Computed values

MgAl6O10 in Cm, Co(i) defect by r²SCAN => relaxation volume of one Co interstitial 12.2 Å^3, net cell magnetic moment change ΔM for one added Co atom 2.02 Bohr magnetons
ordered In0.75Ga0.25Bi in P-43m, Co(i) defect by r2SCAN+rVV10 => relaxation volume of one Co interstitial -151.5 Å^3, net cell magnetic moment change ΔM for one added Co atom 0.00 Bohr magnetons
Y2HfN3 in Immm, interstitial Co by r²SCAN => relaxation volume of one Co interstitial 17.0 Å^3, net cell magnetic moment change ΔM for one added Co atom 0.00 Bohr magnetons
monoclinic Ga2Se3, Co(i) defect by r²SCAN => relaxation volume of one Co interstitial 19.4 Å^3, net cell magnetic moment change ΔM for one added Co atom 1.98 Bohr magnetons